When Si$_{\mathrm{Hf}}$–Lu$_{\mathrm{Hf}}$ in monoclinic HfO$_2$ is calculated with PBE0, the binding energy of the complex ((Lu$_{\mathrm{Hf}}$–Si$_{\mathrm{Hf}}$)$^{0}$ formed from Lu$_{\mathrm{Hf}}^{-1}$ + Si$_{\mathrm{Hf}}^{+1}$, positive if bound) is 0.65 eV and the binding energy of the complex ((Lu$_{\mathrm{Hf}}$–Si$_{\mathrm{Hf}}$)$^{-1}$ formed from Lu$_{\mathrm{Hf}}^{-1}$ + Si$_{\mathrm{Hf}}^{0}$, positive if bound) is 0.36 eV.

We ran HSE06 on F$_{\mathrm{i}}$–La$_{\mathrm{Ca}}$ in fluorite CaF$_2$ and found that its binding energy of the complex (Fermi energy at mid-gap, positive if bound) is 0.89 eV and its binding energy of the complex (neutral pair from neutral constituents, positive if bound) is 7.52 eV.

We ran HSE06 on Sn$_{\mathrm{In}}$–N$_{\mathrm{P}}$ in zinc-blende InP (F$\bar{4}$3m, cubic) and found that its binding energy of the complex ((N$_{\mathrm{P}}$–Sn$_{\mathrm{In}}$)$^{+1}$ formed from N$_{\mathrm{P}}^{0}$ + Sn$_{\mathrm{In}}^{+1}$, positive if bound) is -0.13 eV and its binding energy of the complex ((N$_{\mathrm{P}}$–Sn$_{\mathrm{In}}$)$^{0}$ formed from N$_{\mathrm{P}}^{0}$ + Sn$_{\mathrm{In}}^{+1}$ + e⁻, positive if bound) is -0.07 eV.

We ran r²SCAN on Y$_{\mathrm{Zr}}$–Ga$_{\mathrm{Hf}}$ in ordered Hf$_{0.5}$Zr$_{0.5}$O$_2$ (Pc, monoclinic) (atomically ordered alloy) (remark: Ga_Hf–Y_Zr(-4) can rearrange into a lower defect; some electrons of Ga_Hf–Y_Zr(-4) may be the host's own; the host may rearrange around Ga_Hf–Y_Zr(-4); some electrons of Ga_Hf(-3) may be the host's own; the host may rearrange around Ga_Hf(-3)) and found that its binding energy of the complex ((Ga$_{\mathrm{Hf}}$–Y$_{\mathrm{Zr}}$)$^{-4}$ formed from Ga$_{\mathrm{Hf}}^{-3}$ + Y$_{\mathrm{Zr}}^{-1}$, positive if bound) is -0.37 eV.

We ran HSE06 on O$_{\mathrm{i}}$–Si$_{\mathrm{Al}}$ in corundum (Al$_2$O$_3$) (remark: some electrons of Si_Al(-3) may be the host's own) and found that its binding energy of the complex (Fermi energy at the conduction band edge, positive if bound) is -0.21 eV.

We ran r²SCAN on Sn$_{\mathrm{Ga}}$–Al$_{\mathrm{Ga}}$ in GaInO$_4$Zn (P2/m, monoclinic) (atomically ordered alloy) and found that its binding energy of the complex ((Al$_{\mathrm{Ga}}$–Sn$_{\mathrm{Ga}}$)$^{+1}$ formed from Al$_{\mathrm{Ga}}^{0}$ + Sn$_{\mathrm{Ga}}^{+1}$, positive if bound) is 0.02 eV.

When P$_{\mathrm{Si}}$–As$_{\mathrm{Si}}$ in zinc-blende Si$_{0.5}$Ge$_{0.5}$ (F$\bar{4}$3m, cubic) (atomically ordered alloy) is calculated with HSE06 (remark: As_Si–P_Si can rearrange into a lower defect; P_Si(+1) can rearrange into a lower defect), the binding energy of the complex ((As$_{\mathrm{Si}}$–P$_{\mathrm{Si}}$)$^{+2}$ formed from As$_{\mathrm{Si}}^{+1}$ + P$_{\mathrm{Si}}^{+1}$, positive if bound) is -0.28 eV.

We ran PBE0 on H$_{\mathrm{i}}$–S$_{\mathrm{N}}$ in c-BN (remark: S_N–H_i(+2) is lower with its parts further apart) and found that its binding energy of the complex ((S$_{\mathrm{N}}$–H$_{\mathrm{i}}$)$^{+2}$ formed from S$_{\mathrm{N}}^{+1}$ + H$_{\mathrm{i}}^{+1}$, positive if bound) is -1.22 eV.